Simulation summary

formula, symmetry, theory, bulk modulus [GPa]
CoPt4, No. 166, PET-OMat-S (machine-learned potential), 218
Zr2NiPt, Pmc21, MACE-MPA-0 (machine-learned potential), 137
Ta2Nb2As7P, No. 1, DFT-PBEsol, 146
Cr2Pd4AgAu, No. 139, PET-OMat-S (machine-learned potential), 124
La2Pd6Al, No. 164, DFT-PBEsol, 123
Hf2NbGe, No. 123, DFT-PBEsol, 141
Cu3AgO4, No. 69, DFT-PBEsol, 151
FeCo2NiPd, No. 2, PET-OMat-S (machine-learned potential), 156
La3RhAg2In3, No. 189, DFT-PBEsol, 73
Zr2N, No. 164, DFT-r2SCAN, 153
Al4P2BiAs, No. 82, DFT-HSE06, 73
V7Ru, No. 139, DFT-PBEsol, 220
MgHgGePbP4, No. 82, DFT-r2SCAN, 64
Zn3Cd3S2SeTe3, No. 8, PET-OMat-S (machine-learned potential), 46
Ti3VC2N2, No. 8, MACE-MPA-0 (machine-learned potential), 278
BaSr3Ir8Cu2Sb6, No. 42, PET-OMat-S (machine-learned potential), 110